LaAcCuS4 (P21/m) by DFT (r2SCAN) => mean interband ε2 from 800 to 2500 nm 0.43